PBEsol gives monoclinic Ag$_{2}$Al$_{2}$SeS$_{3}$ (C2, monoclinic) a distance from silver to the closest atom in its first coordination shell of 2.500 angstrom and a longest Ag bond length in the first coordination shell of 2.627 angstrom.